Simulation summary

Q: What does r²SCAN+rVV10 give for La₂CoTiS₅ (P2₁/c)?
A: The density is 4.96 g/cm³, the energy above competing phases is 44 meV/atom and the cohesive energy is 5.65 eV/atom.

Q: What does r²SCAN+rVV10 give for YZrAsS₅ (P2₁)?
A: The calculated least direct gap is 1.45 eV.

Q: What does r2SCAN give for Cr₂Be (I4/mcm)?
A: The largest atomic moment is 2.67 μB, the magnetisation is 0.00 T, the size of the spin polarisation at Fermi level is 0.00 % and the lead of parallel spins over the best other order is -171 meV per magnetic atom.

Q: What does r²SCAN+rVV10 give for Tl2Sb4S (R-3m)?
A: The energy of formation is -0.14 eV per atom.